Calculated properties

Calculations on P substituting for Se in a sheet of WSSe (1 in 12) with LDA (remark: doubtful) yield a work function of 6.06 eV.

Calculations on a RuIr(100) slab (C2/m, No. 12) (film thickness 8.8 Å) with PBEsol yield a work function of 5.46 eV.

Calculations on a TiGeSi(010) slab (Fdd2, No. 43) (film thickness 8.6 Å) with PBE yield a work function of 3.70 eV.

With PBEsol, we obtain for a CoNiCu(100) slab (I4mm, No. 107) (film thickness 4.9 Å) a work function of 4.49 eV.

With PBEsol, we obtain for a D019 MoCo$_{3}$(0001) slab (film thickness 8.2 Å) a work function of 5.13 eV.

Calculations on a Cu$_{2}$As(100) slab (P4/nmm, No. 129) (film thickness 5.6 Å) with PBE yield a work function of 4.73 eV.

When Pt (Fm-3m) is measured, the work function is 5.64 eV (polycrystal, photoelectric effect). With PBE, we obtain for a Pt(001) slab (film thickness 17.9 Å) a work function of 5.64 eV.

Calculations on a Sn$_{2}$Pb$_{3}$Si$_{3}$(11$\bar{2}$0) slab (P3m1, No. 156) (film thickness 4.4 Å) with PBEsol yield a work function of 4.02 eV.

With PBE+D3(BJ), we obtain for a 2D sheet of NiCrO$_{4}$ (C2/m, No. 12) (2 ML) a work function of 7.30 eV.

With HSE03, we obtain for a (010) slab of CaSb$_{2}$ (thickness ≈ 9 Å) (remark: doubtful: this k-mesh is coarse for a metal) a work function of 3.85 eV.

Calculations on a LaAg$_{2}$(110) slab (Imma, No. 74) (film thickness 6.0 Å) with r2SCAN+SOC yield a work function of 3.29 eV.

With PBEsol, we obtain for a rock salt CdO(001) slab (film thickness 9.4 Å) (remark: doubtful) a work function of 4.97 eV.